Task: estimate the PBEsol result for Ga2BAl3N6 in P31m.
Answer: hole mass (harmonic mean over directions) 0.588 m_e, highest zone-centre vibration of the computed cell 821.0 cm⁻¹ and energy of mixing from GaAlN2 and BAlN2 in the P3m1 structure -42.56 meV/atom

Q: What does r2SCAN+rVV10 give for a neutral Si-on-Ge antisite defect (Si_Ge) in Si2CGe in P-4m2, tetragonal (biaxially strained by -1% in the (001) plane (ordered-cell indices), supercell of 32 atoms, chemical potentials of the pure elements) (remark: doubtful: it includes the strain energy of another functional's geometry)?
A: The defect formation energy is -0.22 eV.